First-principles data

crystal, symmetry, theory, D_calc [g/cm^3], decomposition energy ΔEd (compound minus competing phases) [meV per atom], cohesive energy [eV per atom]
orthorhombic CdTiRbAs₂, "Cmmm, no. 65", r²SCAN, 4.67, 86, 3.11